First-principles data

m-zirconium(IV) oxide, (Ga_Zr–Fᵢ) defect complex, charge 0, on the O site with 3 Zr at 2.05 to 2.16 Å, atom: Ga with 5 O at 1.91 to 2.34 Å, part of the defect by r²SCAN ΔSCF (remark: such values missed their lab check, which had only other elements) => Ga 2p core-level shift with respect to Ga_Zr in the -1 charge state 0.36 eV, initial-state Ga 2p binding-energy shift with respect to the Ga_Zr defect with charge -1 0.35 eV, final-state component of the Ga 2p CLS (vs. Ga_Zr with q = -1) 0.01 eV
SiO₂ on (1-100)-oriented GaN, Ga atom (bonded to 1 O at 1.87 Å and 3 N at 1.92 to 2.07 Å; 2.7 Å from the defect's centre; 1.6 Å into the GaN from the interface) at an N vacancy with added 2 H (charge +1; 0.3 Å into the amorphous SiO2 from the interface) in a stack by PBEsol ΔSCF on HSE06 geometries (remark: atoms' shifts narrowly missed their lab check; one small model of the interface; atoms move off their sites; a lower structure may be missing) => Ga 2p CLS vs. the mean BE in the defect-free GaN interior 0.90 eV, ΔE_init(Ga 2p) relative to the mean binding energy inside defect-free GaN 0.68 eV, ΔEB(Ga 2p), final-state component, referred to the average line inside the GaN in the defect-free structure 0.22 eV
amorphous GaZnO_x (Ga/Zn = 5/1), Ga atom (with a share of the trapped electrons; neighbours O at 1.84, 1.89 and 1.92 Å; nearest metal Ga at 2.38 Å; 2.28 Å from the defect) at interstitial H (charge -1; as a hydroxyl; nearest metals Ga at 2.3 Å, Ga at 2.4 Å, Ga at 2.6 Å, Ga at 2.7 Å and Zn at 3.1 Å) by LAK ΔSCF on r²SCAN geometries (remark: not checked against measurements; a learned potential made the glass; metals trap two of the electrons; without the cell's charged background, about 0.2 eV higher per unit of positive charge) => Ga 2p core-level binding energy shift relative to the Ga average in the defect-free film -0.72 eV
amorphous 3:2:1 indium-gallium-zinc oxide, Ga atom (neighbours O at 1.85, 1.85, 1.86 and 1.89 Å; nearest metal Ga at 3.21 Å; 2.63 Å from the defect) at interstitial H (charge +1; as a hydroxyl; nearest metals Zn at 2.4 Å, In at 2.5 Å, Zn at 2.5 Å, Ga at 2.6 Å and Zn at 2.7 Å) by r²SCAN ΔSCF (remark: not checked against measurements; a learned potential made the glass; without the cell's charged background, about 0.2 eV higher per unit of positive charge) => Ga 2p core-level binding energy shift relative to the Ga average in the defect-free film 0.26 eV
Al2O3 on Ga-terminated GaSb(001), Ga atom (bonded to 3 O at 1.97 to 2.15 Å and 2 Sb at 2.68 to 2.73 Å; 0.5 Å into the GaSb from the interface) in a stack by r²SCAN ΔSCF on HSE06 geometries (remark: atoms' shifts narrowly missed their lab check; one small model of the interface) => Ga 2p binding energy shift relative to the average inside the GaSb layer 0.74 eV
amorphous Ga-Zn oxide (Ga:Zn = 2:1), Ga atom (with a share of the trapped electrons; neighbours O at 1.88, 1.92 and 2.06 Å; nearest metal Zn at 2.41 Å; 2.23 Å from the defect) at an O vacancy (charge 0; the missing O was bonded to 2 Ga and 2 Zn; nearest metals Zn at 2.1 Å, Ga at 2.2 Å, Ga at 2.2 Å, Zn at 2.3 Å and Ga at 3.5 Å) by r²SCAN ΔSCF (remark: not checked against measurements; a learned potential made the glass) => Ga 2p core-level binding energy shift relative to the Ga average in the defect-free film -0.79 eV
amorphous In-Ga oxide (In:Ga = 3:1), Ga atom (with a share of the trapped electrons; neighbours O at 1.88, 1.90 and 1.95 Å; nearest metal In at 2.61 Å; 2.33 Å from the defect) at interstitial H (charge -1; as a hydroxyl; nearest metals Ga at 2.3 Å, In at 2.4 Å, Ga at 2.6 Å, In at 2.6 Å and In at 3.4 Å) by HSE06 ΔSCF on r²SCAN geometries (remark: not checked against measurements; a learned potential made the glass; it may ionize in a larger cell; metals trap two of the electrons, and in HSE06 such forms are almost never as stable as charge +1; without the cell's charged background, about 0.2 eV higher per unit of positive charge) => Ga 2p core-level binding energy shift relative to the Ga average in the defect-free film -0.60 eV
Al₂O₃ on (0001)-oriented Al₀.₂₅Ga₀.₇₅N, Ga atom (bonded to 3 N at 1.87 to 1.88 Å; 2.4 Å from the defect's centre; 3.3 Å into the Al0.25Ga0.75N from the interface at the Ga face (0001) of Al0.25Ga0.75N) at an N vacancy (charge +3; 4.0 Å into the Al0.25Ga0.75N from the interface at the Ga face (0001) of Al0.25Ga0.75N) in a stack by HSE06 ΔSCF (remark: atoms' shifts narrowly missed their lab check; one small model of the interface; the glass has partly ordered) => Ga 2p binding energy shift with respect to the same atom without the defect 2.04 eV
beta-gallium sesquioxide, (F_O–Ge_Ga) defect complex, charge 0, on the O site with 3 Ga at 1.84 to 1.94 Å and the Ga site with 4 O at 1.84 to 1.87 Å, atom: Ga with 1 F at 1.84 Å and 5 O at 1.87 to 2.21 Å, 1.8 Å from the defect by PBEsol ΔSCF on r²SCAN geometries (remark: such values missed their lab check, which had only other elements) => Ga 2p core-level shift relative to the same site in the perfect crystal 0.18 eV, Ga 2p XPS chemical shift vs. the mean of all gallium sites in the defect-free crystal 0.12 eV
amorphous InGaO_x (In/Ga = 1/5), nearest metal to an H on metal at an O vacancy holding one H (charge +1) by r²SCAN ΔSCF (remark: not checked against measurements; a learned potential made the glass; without the cell's charged background, about 0.2 eV higher per unit of positive charge; some sites aren't minima in HSE06; some sites include a lasting rearrangement of the glass) => Ga 2p BE shift vs. the defect-free film's Ga mean (average of 24 Ga sites) 0.09 eV, minimum Ga 2p core-level shift (CLS) across 24 Ga sites, referenced to the mean Ga binding energy in the defect-free film -0.47 eV, Ga 2p binding energy minus its mean over Ga atoms in the defect-free film, highest of 24 sites where the atom in question is Ga 0.80 eV, average Ga 2p BE shift for the 16 sites with 3 O and 1 H nearest neighbors (vs. the Ga mean in the defect-free film) 0.09 eV, average Ga 2p BE shift for the 8 sites with 4 O and 1 H nearest neighbors (vs. the Ga mean in the defect-free film) 0.10 eV
amorphous InGaO_x (In/Ga = 2/1), Ga atom (with a share of the trapped electrons; neighbours O at 1.93, 1.94, 2.02 and 2.04 Å; nearest metal In at 2.80 Å; 3.29 Å from the defect) at interstitial H (charge -1; as a hydroxyl; nearest metals Ga at 2.5 Å, In at 2.7 Å, In at 2.8 Å, In at 3.0 Å and In at 3.1 Å) by LAK ΔSCF on r²SCAN geometries (remark: not checked against measurements; a learned potential made the glass; it may ionize in a larger cell; metals trap two of the electrons, and in HSE06 such forms are almost never as stable as charge +1; includes a lasting rearrangement of the glass; without the cell's charged background, about 0.2 eV higher per unit of positive charge) => Ga 2p core-level binding energy shift relative to the Ga average in the defect-free film -0.61 eV
amorphous 1:4:1 indium-gallium-zinc oxide, Ga atom (neighbours O at 1.77, 1.80 and 1.82 Å; nearest metal Zn at 3.12 Å; 2.39 Å from the defect) at an O vacancy (charge +2; the missing O was bonded to 1 In, 1 Ga and 1 Zn; nearest metals Ga at 2.4 Å, Zn at 2.6 Å, In at 2.6 Å, Ga at 2.8 Å and Ga at 2.9 Å) by LAK ΔSCF on r²SCAN geometries (remark: not checked against measurements; a learned potential made the glass; without the cell's charged background, about 0.2 eV higher per unit of positive charge) => Ga 2p core-level binding energy shift relative to the Ga average in the defect-free film 1.34 eV
amorphous GaZnO_x (Ga/Zn = 1/2), Ga atom (with a share of the trapped electrons; neighbours O at 1.90, 1.94 and 1.97 Å; nearest metal Zn at 2.40 Å; 1.92 Å from the defect) at an O vacancy holding one H (charge -1; as H on metal; the missing O was bonded to 2 Ga and 1 Zn; nearest metals Zn at 1.8 Å, Ga at 1.9 Å, Ga at 2.1 Å, Zn at 2.7 Å and Ga at 3.4 Å) by r²SCAN ΔSCF (remark: not checked against measurements; a learned potential made the glass; metals trap two of the electrons, and in HSE06 such forms are almost never as stable as charge +1; without the cell's charged background, about 0.2 eV higher per unit of positive charge) => Ga 2p core-level binding energy shift relative to the Ga average in the defect-free film -0.59 eV
low quartz (silicon(IV) oxide), (Ga_Si–Kᵢ) defect complex, charge 0, atom: Ga with 4 O at 1.77 to 1.85 Å, part of the defect by PBEsol ΔSCF on r²SCAN geometries (remark: such values missed their lab check, which had only other elements) => Ga 2p core-level shift with respect to Ga_Si in the -1 charge state 1.22 eV
gallium monophosphide, (Mg_Ga–V_P) defect complex, charge +2, atom: Ga with 3 P at 2.29 to 2.30 Å, 2.9 Å from the defect by r²SCAN ΔSCF (remark: such values missed their lab check, which had only other elements; one k-point can split like atoms by about 0.3 eV) => Ga 2p binding energy shift with respect to the pristine bulk 1.13 eV, initial-state component of the gallium 2p XPS chemical shift, referenced to the defect-free host 1.25 eV, final-state contribution to the Ga 2p core-level shift relative to the perfect crystal -0.12 eV
amorphous InGaZnO4 of low density (5.53 g/cm³), Ga atom (neighbours O at 1.80, 1.82 and 1.86 Å; H at 1.69 Å; nearest metal Ga at 3.15 Å; 1.69 Å from the defect) at an O vacancy with one H 3.2 Å away (charge -1; as H on metal; the missing O was bonded to 3 In and 1 Ga; the metals nearest to the vacant site are Zn at 1.4 Å, In at 1.8 Å, In at 2.3 Å, Ga at 3.0 Å and Ga at 3.5 Å) by r²SCAN ΔSCF (remark: not checked against measurements; a learned potential made the glass; metals trap two of the electrons, and in HSE06 such forms are almost never as stable as charge +1; includes a lasting rearrangement of the glass; without the cell's charged background, about 0.2 eV higher per unit of positive charge) => Ga 2p core-level binding energy shift relative to the Ga average in the defect-free film 0.07 eV
gallium monoarsenide, (N_As–Te_As) defect complex, charge +1, atom: Ga with 1 N at 2.03 Å, 2 As at 2.48 Å and 1 Te at 2.74 Å, 2.0 Å from the defect by HSE06 ΔSCF on r²SCAN geometries (remark: such values missed their lab check, which had only other elements; one k-point can split like atoms by about 0.3 eV) => Ga 2p binding energy shift with respect to the pristine bulk 0.79 eV
amorphous InGaO_x (In/Ga = 1/2), Ga atom (with a share of the trapped electrons; neighbours O at 1.87, 1.97 and 1.99 Å; nearest metal Ga at 2.67 Å; 1.71 Å from the defect) at an O vacancy (charge 0; the missing O was bonded to 3 Ga; nearest metals Ga at 1.6 Å, Ga at 1.7 Å, Ga at 2.3 Å, Ga at 2.9 Å and Ga at 3.1 Å) by r²SCAN ΔSCF (remark: not checked against measurements; a learned potential made the glass) => Ga 2p core-level binding energy shift relative to the Ga average in the defect-free film -0.29 eV
amorphous In-Ga-Zn oxide (In:Ga:Zn = 3:1:1), Ga atom (with a share of the trapped electrons; neighbours O at 1.86, 1.93 and 1.93 Å; nearest metal Ga at 2.45 Å; 2.62 Å from the defect) at interstitial H (charge -1; as a hydroxyl; nearest metals Zn at 2.5 Å, In at 2.6 Å, In at 2.6 Å, Ga at 2.6 Å and In at 2.9 Å) by r²SCAN ΔSCF (remark: not checked against measurements; a learned potential made the glass; metals trap two of the electrons, and in HSE06 such forms are almost never as stable as charge +1; includes a lasting rearrangement of the glass; without the cell's charged background, about 0.2 eV higher per unit of positive charge) => Ga 2p core-level binding energy shift relative to the Ga average in the defect-free film -0.48 eV
amorphous Ga-Zn oxide (Ga:Zn = 1:5), metal atom (of those within 4 Å) whose 1s level changes most at interstitial H (charge +1) by LAK ΔSCF on r²SCAN geometries (remark: not checked against measurements; a learned potential made the glass; without the cell's charged background, about 0.2 eV higher per unit of positive charge; some sites include a lasting rearrangement of the glass) => Ga 2p BE shift vs. the defect-free film's Ga mean (average of 6 Ga sites) 0.35 eV, minimum Ga 2p core-level shift (CLS) across 6 Ga sites, referenced to the mean Ga binding energy in the defect-free film -0.19 eV, Ga 2p binding energy minus its mean over Ga atoms in the defect-free film, highest of 6 sites where the atom in question is Ga 0.66 eV, Zn 2p BE shift vs. the defect-free film's Zn mean (average of 22 Zn sites) 0.20 eV, minimum Zn 2p core-level shift (CLS) across 22 Zn sites, referenced to the mean Zn binding energy in the defect-free film -0.42 eV, Zn 2p binding energy minus its mean over Zn atoms in the defect-free film, highest of 22 sites where the atom in question is Zn 0.89 eV
α-aluminum(III) oxide (R-3c), (Ga_Al–Zr_Al) defect complex, charge +1, atom: Ga with 6 O at 1.88 to 2.10 Å, part of the defect by PBEsol ΔSCF on r²SCAN geometries (remark: such values missed their lab check, which had only other elements) => Ga 2p core-level shift with respect to Ga_Al in the 0 charge state 0.51 eV
amorphous In-Ga-Zn oxide (In:Ga:Zn = 2:1:3), Ga atom (neighbours O at 1.85, 1.92, 1.96, 1.99 and 2.00 Å; nearest metal Zn at 2.85 Å), defect-free, quenched sample 6 by HSE06 ΔSCF on r²SCAN geometries (remark: not checked against measurements; a learned potential made the glass) => Ga 2p core-level binding energy shift relative to the Ga average in the defect-free film -0.32 eV
amorphous InGaO_x (In/Ga = 1/1), metal with a share of the trapped electrons at interstitial H (charge -1; with two electrons trapped on metals) by r²SCAN ΔSCF (remark: not checked against measurements; a learned potential made the glass; without the cell's charged background, about 0.2 eV higher per unit of positive charge; some sites may ionize in a larger cell; most sites include a lasting rearrangement of the glass; most sites are probably less stable than at charge +1) => Ga 2p BE shift vs. the defect-free film's Ga mean (average of 11 Ga sites) -0.60 eV, minimum Ga 2p core-level shift (CLS) across 11 Ga sites, referenced to the mean Ga binding energy in the defect-free film -1.21 eV, Ga 2p binding energy minus its mean over Ga atoms in the defect-free film, highest of 11 sites where the atom in question is Ga -0.18 eV
amorphous 2:3:1 indium-gallium-zinc oxide, Ga atom (neighbours O at 1.82, 1.86, 1.88 and 1.91 Å; nearest metal Zn at 2.98 Å; 2.56 Å from the defect) at interstitial H (charge +1; as a hydroxyl; nearest metals Ga at 2.4 Å, Ga at 2.5 Å, Ga at 2.6 Å, In at 2.8 Å and Zn at 2.8 Å) by HSE06 ΔSCF on r²SCAN geometries (remark: not checked against measurements; a learned potential made the glass; without the cell's charged background, about 0.2 eV higher per unit of positive charge) => Ga 2p core-level binding energy shift relative to the Ga average in the defect-free film 0.27 eV
germanium, (Ga_Ge–Sb_Ge) defect complex, at the measured lattice, charge 0, atom: Ga with 3 Ge at 2.41 Å and 1 Sb at 2.61 Å, part of the defect by HSE06 ΔSCF on r²SCAN geometries (remark: such values missed their lab check, which had only other elements; one k-point can split like atoms by about 0.3 eV) => Ga 2p core-level shift with respect to Ga_Ge in the -1 charge state 0.45 eV
amorphous GaZnO_x (Ga/Zn = 1/1), Ga atom (neighbours O at 1.89, 1.96, 2.10, 2.17 and 2.27 Å; H at 1.63 Å; nearest metal Ga at 2.97 Å; 1.63 Å from the defect) at interstitial H (charge -1; as H on metal; nearest metals Ga at 1.6 Å, Zn at 2.2 Å, Ga at 2.5 Å, Zn at 2.9 Å and Zn at 3.0 Å) by HSE06 ΔSCF on r²SCAN geometries (remark: not checked against measurements; a learned potential made the glass; usually not the lowest form at this charge; without the cell's charged background, about 0.2 eV higher per unit of positive charge) => Ga 2p core-level binding energy shift relative to the Ga average in the defect-free film -0.30 eV
amorphous 5:1:3 indium-gallium-zinc oxide, Ga atom (neighbours O at 1.88, 1.93, 1.97, 2.00, 2.02 and 2.22 Å; nearest metal Ga at 2.96 Å), defect-free, melt-quenched sample 6 by LAK ΔSCF on r²SCAN geometries (remark: not checked against measurements; a learned potential made the glass) => Ga 2p core-level binding energy shift relative to the Ga average in the defect-free film -0.17 eV
bilayer of a-HfO₂ on top of a-InGa₃Zn₂O₈, Ga atom (bonded to 4 O at 1.76 to 1.89 Å; 2.8 Å from the defect's centre; 2.0 Å into the amorphous InGa3Zn2O8 from the interface) at an O vacancy with added F (charge +1; 1.1 Å into the amorphous InGa3Zn2O8 from the interface) in a stack by r²SCAN ΔSCF on HSE06 geometries (remark: atoms' shifts narrowly missed their lab check; one small model of the interface; includes a wider rearrangement of the stack) => Ga 2p XPS peak shift toward higher binding energy from the average position inside the amorphous InGa₃Zn₂O₈ before the defect is introduced -0.23 eV
Al2O3 on GaN(0001), Ga atom (bonded to 4 N at 1.84 to 1.98 Å; 3.1 Å from the defect's centre; 4.2 Å into the GaN from the interface at the N face (000-1) of GaN) at a Ga vacancy (charge -3; 4.2 Å into the GaN from the interface at the N face (000-1) of GaN) in a stack by PBEsol ΔSCF on HSE06 geometries (remark: atoms' shifts narrowly missed their lab check; one small model of the interface; the glass has partly ordered) => Ga 2p binding energy shift with respect to the same atom without the defect -1.35 eV, Ga 2p chemical shift due to initial-state effects, relative to the same atom in the defect-free system -1.34 eV, final-state component of the Ga 2p CLS vs. the same atom in the defect-free cell -0.01 eV
amorphous SiO2 on amorphous InGaZnO4, Ga atom (bonded to 4 O at 1.81 to 2.00 Å; 2.6 Å from the defect's centre; 4.6 Å into the amorphous InGaZnO4 from the interface) at a Ga vacancy with added 2 H (charge +1; 2.1 Å into the amorphous InGaZnO4 from the interface) in a stack by HSE06 ΔSCF (remark: atoms' shifts narrowly missed their lab check; one small model of the interface; includes a wider rearrangement of the stack; an unsure alignment; atoms move off their sites) => Ga 2p XPS peak shift toward higher binding energy from the average position inside the amorphous InGaZnO₄ before the defect is introduced 1.01 eV
Si₃N₄/GaN system (polar GaN orientations), Ga atom (bonded to 1 H at 1.76 Å and 4 N at 2.00 to 2.01 Å; bonded to the added H; 4.0 Å into the GaN from the interface at the N face (000-1) of GaN) at interstitial H (charge -1; 4.6 Å into the GaN from the interface at the N face (000-1) of GaN) in a stack by HSE06 ΔSCF (remark: atoms' shifts narrowly missed their lab check; one small model of the interface) => Ga 2p binding energy shift with respect to the same atom without the defect -0.78 eV
bilayer of a-Al₂O₃ on top of a-InGaZnO₄, Ga atom (bonded to 3 O at 1.87 to 1.96 Å and 1 Zn at 2.45 Å; 1.5 Å from the defect's centre; 0.5 Å into the amorphous InGaZnO4 from the interface) at an O vacancy (charge 0; 0.2 Å into the amorphous InGaZnO4 from the interface) in a stack by PBEsol ΔSCF on HSE06 geometries (remark: atoms' shifts narrowly missed their lab check; one small model of the interface) => Ga 2p binding energy shift with respect to the same atom without the defect -0.60 eV, Ga 2p chemical shift due to initial-state effects, relative to the same atom in the defect-free system -0.01 eV, final-state component of the Ga 2p CLS vs. the same atom in the defect-free cell -0.59 eV